Compound, Symmetry, Case, Method, Partial charge on helium from Bader analysis [e], V_Bader(He) [Å3]
Ta2N (tantalum heminitride), "P-31m, trigonal", "He at a vacancy trap on the N sublattice, energetically most favorable N site, He adjacent to 3 Ta", r2SCAN, -0.19, 3.7